{"compound": "Y6Al2O", "space_group": "Fm-3m, cubic", "method": "TM", "remark": "doubtful: it includes the strain energy of another functional's geometry", "formation energy from the elements [eV atom⁻¹]": -0.85}
{"compound": "Nb2CSe2", "space_group": "R-3m, rhombohedral", "system": "started as R-3m", "method": "optB88-vdW", "formation energy from the elements [eV atom⁻¹]": -0.86}
{"compound": "Be2Sn2P3Sb", "space_group": "C2", "method": "vdW-DF2", "formation energy from the elements [eV atom⁻¹]": -0.16}
{"compound": "InTlH6", "space_group": "Fm-3m, cubic", "method": "PBEsol", "formation energy from the elements [eV atom⁻¹]": 0.40}